Simulation summary

a bilayer of HfSSe (S-Hf-Se from the bottom) on HfSSe (Se-Hf-S from the bottom) in AcB CbA stacking, sites lettered from the bottom, anions in capitals | r2SCAN+rVV10 (remark: not checked against measurements) | interlayer spacing between the facing atomic planes 3.151 Å | interlayer shear mode of rigid layers 9.9 cm-1 | interlayer breathing mode of rigid layers 27.5 cm-1
two-layer MgI2 in parallel orientation (bottom layer AbC, top layer BcA), anion positions in capital letters, lowest atomic plane first | r2SCAN+rVV10 | interlayer spacing between the facing atomic planes 3.589 Å | interlayer shear mode of rigid layers 12.0 cm-1 | interlayer breathing mode of rigid layers 25.1 cm-1
bilayer of H-MoSTe (S-Mo-Te from the bottom) in AbA BcB stacking, anion positions in capital letters, lowest atomic plane first | optB86b-vdW (remark: not checked against measurements; rough, as the gap is nearly or fully closed; sensitive to the choice of valence shells) | interlayer spacing between the facing atomic planes 3.158 Å
bilayer of boron phosphide on WSSe (S-W-Se from the bottom) in AbA Bc stacking, stacking order: bottom → top, anions: uppercase, in-plane lattices: strained to match | optB86b-vdW (remark: not checked against measurements; sensitive to the choice of valence shells) | interlayer spacing between the facing atomic planes 3.355 Å
a bilayer of WSiGeN4 (N-Si-N-W-N-Ge-N from the bottom) on MoSi2N4 in AbBcBbA BcCaCcB stacking, sites lettered from the bottom, anions in capitals, strained to a common lattice | optB86b-vdW (remark: not checked against measurements) | interlayer spacing between the facing atomic planes 2.986 Å | electrostatic potential step (vacuum above minus below) -392.1 mV | interlayer shear mode of rigid layers 16.4 cm-1 | interlayer breathing mode of rigid layers 29.6 cm-1
a bilayer of BiTeCl (Te-Bi-Cl from the bottom) in AbC BcA stacking, sites lettered from the bottom, anions in capitals | r2SCAN+rVV10 | interlayer spacing between the facing atomic planes 3.082 Å | interlayer shear mode of rigid layers 12.8 cm-1 | interlayer breathing mode of rigid layers 23.1 cm-1